{"compound": "Hf2TiRuN4", "space_group": "Pmmm", "system": "at 6 GPa", "method": "SCAN", "electronic DOS in a window of about ±0.2 eV centered on the Fermi energy [states/eV per atom]": 0.449}
{"compound": "MoRu₃Si₃Zr₂", "space_group": "Amm2", "system": "+0.75% biaxial strain in the (001) plane", "method": "PET-OMAD-S (machine-learned potential)", "V/N [Å³/atom]": 15}
{"compound": "C₂Ge₃Pb₃", "space_group": "R3m", "method": "DFT-PBE", "crystallographic density Dx [g/cm^3]": 8.091, "mean nearest-neighbour distance [Å]": 2.313, "lattice parameter along the a axis [Å]": 3.548, "length of lattice vector c [Å]": 48.78, "⟨d⟩ from the Pb site to its 4 NNs [Å]": 3.099}
{"compound": "Bi2ScSbSe2Te4", "system": "sheet, +6% biaxial strain in its plane", "method": "DFT-PBE", "electron effective mass m* [m₀]": 0.22}